Computed values

formula	symmetry	method	remark	ΔH<sub>f</sub> [eV per atom]
BrHg<sub>2</sub>P	R3m	RPBE	doubtful: it includes the strain energy of another functional's geometry	0.0
As<sub>4</sub>LaMg<sub>4</sub>Rb	P2/m	MACE-MPA-0 (machine-learned potential)	-	-0.8
CaMgAsI	Pmm2	DFT (LDA)	-	-1.1
KLaPt<sub>2</sub>Sb<sub>2</sub>	Pmm2	vdW-DF-cx	doubtful: it includes the strain energy of another functional's geometry	-0.7